Calculations on an O atom (bonded to 2 In and 1 Ga; 3.17 Å from the defect) at an O vacancy (charge 0; the missing O was bonded to 1 In, 1 Ga and 1 Zn; nearest metals Zn at 1.7 Å, In at 1.7 Å, Ga at 2.8 Å, In at 3.1 Å and Ga at 3.3 Å) in amorphous InGaZnO4 of low density (5.24 g/cm³) with DFT-r2SCAN (remark: such values missed their lab check; a learned potential made the glass) yield a C_Q (e²qQ/h) of ¹⁷O of 4.59 MHz and an asymmetry parameter of the nuclear quadrupole interaction of 0.47.